* CuAl [P6/mmm]: r2SCAN average Bader charge of Cu -1.43 e, average Bader charge of Al 1.43 e
* PbMnH2Cl8 [C2/m]: r²SCAN+U+rVV10 average Bader charge of Pb 1.36 e, average Bader charge of Mn 1.66 e, average Bader charge of H 0.41 e, average Bader charge of Cl -0.48 e
* orthorhombic Sn2Pt2VSc [Pmn21, orthorhombic]: r2SCAN average Bader charge of Sc 1.64 e, average Bader charge of V 1.25 e, average Bader charge of Pt -1.79 e, average Bader charge of Sn 0.34 e
* V4C3 [R-3m]: r2SCAN average Bader charge of V 1.28 e, average Bader charge of C -1.71 e
* monoclinic Bi2La4PN2 [C2/m, monoclinic]: r²SCAN+rVV10 average Bader charge of La 1.71 e, average Bader charge of Bi -0.91 e, average Bader charge of P -1.70 e, average Bader charge of N -1.66 e
* rhombohedral NiHg2TeO6 [R-3, rhombohedral]: r²SCAN+U average Bader charge of Hg 1.12 e, average Bader charge of Ni 1.42 e, average Bader charge of Te 3.38 e, average Bader charge of O -1.18 e
* rhombohedral ZrCs2Te3O12 [R-3m, rhombohedral]: r2SCAN average Bader charge of Cs 0.91 e, average Bader charge of Zr 2.73 e, average Bader charge of Te 3.52 e, average Bader charge of O -1.26 e
* LaYS2 [R3m]: r2SCAN average Bader charge of La 1.32 e, average Bader charge of Y 1.81 e, average Bader charge of S -1.56 e
* cubic Rb2Cd2S3O12 [P213, cubic]: r2SCAN average Bader charge of Rb 0.91 e, average Bader charge of Cd 1.51 e, average Bader charge of S 4.08 e, average Bader charge of O -1.42 e
* orthorhombic CuRb2PS4 [Fddd, orthorhombic]: r²SCAN+rVV10 average Bader charge of Rb 0.84 e, average Bader charge of Cu 0.47 e, average Bader charge of P 1.53 e, average Bader charge of S -0.92 e
* monoclinic (NH4)2Fe3(P2O7)2·2H2O [P21/c, monoclinic]: r²SCAN+U+rVV10 average Bader charge of N -1.19 e, average Bader charge of H 0.55 e, average Bader charge of Fe 1.56 e, average Bader charge of P 3.86 e, average Bader charge of O -1.52 e
* monoclinic BaNa2Si2O6 [P21, monoclinic]: r2SCAN average Bader charge of Na 0.88 e, average Bader charge of Ba 1.65 e, average Bader charge of Si 3.30 e, average Bader charge of O -1.67 e
* rhombohedral Co8Mg3La [R3m, rhombohedral]: r2SCAN average Bader charge of La 1.10 e, average Bader charge of Mg 1.55 e, average Bader charge of Co -0.72 e
* hexagonal NiLi2Si3 [P63/mmc, hexagonal]: r2SCAN average Bader charge of Li 0.87 e, average Bader charge of Ni -0.69 e, average Bader charge of Si -0.35 e
* V3Mo3Fe [P21/m]: r2SCAN average Bader charge of V 0.58 e, average Bader charge of Mo -0.36 e, average Bader charge of Fe -0.67 e
* trigonal Al2Au2AgSc [P-3m1, trigonal]: r2SCAN average Bader charge of Sc 1.62 e, average Bader charge of Ag -0.40 e, average Bader charge of Au -2.20 e, average Bader charge of Al 1.59 e
* monoclinic C4H16I4N2O2Pb [P21/c, monoclinic]: r²SCAN+rVV10 average Bader charge of N -1.12 e, average Bader charge of H 0.28 e, average Bader charge of Pb 1.01 e, average Bader charge of C 0.39 e, average Bader charge of O -1.17 e, average Bader charge of I -0.62 e
* LiFeO2 [Pna21]: r²SCAN+U average Bader charge of Li 0.90 e, average Bader charge of Fe 1.79 e, average Bader charge of O -1.34 e
* monoclinic Sc2BiRb3Se6 [C2/m, monoclinic]: r²SCAN+rVV10 average Bader charge of Rb 0.78 e, average Bader charge of Bi 1.20 e, average Bader charge of Sc 1.83 e, average Bader charge of Se -1.20 e
* monoclinic Bi3La4N2 [C2/m, monoclinic]: r²SCAN+rVV10 average Bader charge of La 1.65 e, average Bader charge of Bi -1.09 e, average Bader charge of N -1.65 e
* triclinic PdCo2RbBr8 [P-1, triclinic]: r²SCAN+U+rVV10 average Bader charge of Rb 0.88 e, average Bader charge of Co 1.07 e, average Bader charge of Pd 0.68 e, average Bader charge of Br -0.46 e
* monoclinic Sn3AlSr3 [C2/m, monoclinic]: r2SCAN average Bader charge of Sr 1.33 e, average Bader charge of Al 0.51 e, average Bader charge of Sn -1.50 e
* rhombohedral barium hexafluoroiridate(IV) (BaIrF6) [R-3, rhombohedral]: r2SCAN average Bader charge of Ba 1.79 e, average Bader charge of Ir 2.16 e, average Bader charge of F -0.66 e
* monoclinic C12H12O2 [P21/c, monoclinic]: r²SCAN+rVV10 average Bader charge of C 0.14 e, average Bader charge of H 0.06 e, average Bader charge of O -1.16 e
* rhombohedral CoAcH6 [R-3m, rhombohedral]: r2SCAN average Bader charge of Ac 2.15 e, average Bader charge of Co 0.37 e, average Bader charge of H -0.42 e
* La7Br12Cl [R-3]: r²SCAN+rVV10 average Bader charge of La 1.49 e, average Bader charge of Br -0.74 e, average Bader charge of Cl -1.54 e
* orthorhombic AuV3N [Imma, orthorhombic]: r2SCAN average Bader charge of V 1.07 e, average Bader charge of Au -1.40 e, average Bader charge of N -1.81 e
* monoclinic Y8C3As2 [C2/m, monoclinic]: r2SCAN average Bader charge of Y 1.47 e, average Bader charge of C -2.49 e, average Bader charge of As -2.13 e
* tetragonal TaTi2Sc [P4/mmm, tetragonal]: r2SCAN average Bader charge of Sc 1.10 e, average Bader charge of Ti 0.20 e, average Bader charge of Ta -1.51 e
* VOF3 [P41]: r2SCAN average Bader charge of V 2.42 e, average Bader charge of O -0.56 e, average Bader charge of F -0.62 e
* orthorhombic IrGe4 [Ccce, orthorhombic]: r2SCAN average Bader charge of Ir -1.02 e, average Bader charge of Ge 0.25 e
* LiTlBaBr4 [P21/m]: r²SCAN+rVV10 average Bader charge of Li 0.88 e, average Bader charge of Tl 0.72 e, average Bader charge of Ba 1.56 e, average Bader charge of Br -0.79 e